Compound & Case & Theory & Remark & Isotropic ⁷³Ge hyperfine coupling a [MHz] & Axial ⁷³Ge hyperfine coupling b (A∥ = a + 2b) [MHz] \\
\hline
Ge & substitutional manganese impurity, at the measured lattice, charge -2, spin 5/2, about Td symmetry, nucleus: Ge with 4 Ge at 2.43 to 2.46 Å, 3.99 Å from the atom with the most spin, mean of 12 alike & hybrid DFT (HSE06) & the isotropic part lacks core polarization & -2.77 & -0.11 \\